DFT results

[ωB97M-V/SMD//B3LYP-D4 with no outer waters] aqueous [La(NO₃)(H₂O)₇]²⁺ ion, square antiprismatic, singlet, ligand bound by 1 O; ligand, in any protonation state: nitrate: La partial atomic charge (IAO) = 1.81 e, net charge on the NO₃ ligand from IAO population analysis = -0.75 e, mean net charge per inner-sphere water molecule in the intrinsic atomic orbital basis = 0.13 e, most positive IAO partial charge among the hydrogen atoms = 0.429 e
[ωB97M-V/SMD//B3LYP-D4 with no outer waters] aqueous [La(C₅H₇O₂)(H₂O)₇]²⁺ ion, tricapped trigonal prismatic, singlet, ligand bound by 2 carbonyl O; ligand, in any protonation state: acetylacetonate: La partial atomic charge (IAO) = 1.67 e, intrinsic atomic orbital charge on the acetylacetonate ligand = -0.55 e, mean net charge per inner-sphere water molecule in the intrinsic atomic orbital basis = 0.13 e, most positive IAO partial charge among the hydrogen atoms = 0.424 e